Q: What does PBEsol ΔSCF on r2SCAN+rVV10 geometries give for a surface In atom (bonded to 4 O, and to F of the adsorbate; 1.2 Å below the adsorbate-free surface's top heavy atom) beside reacted ClF3 (split into ClF2 (on In and O) and F (on Zn)) on InGaZnO4 (amorphous, bare surface) (surface coverage 0.86 nm⁻²) (remark: its lab check passed, but had no case like this; one small patch, and a learned potential made the glass; other products may be lower)?
A: The In 3d5/2 CLS relative to the substrate component is 0.75 eV.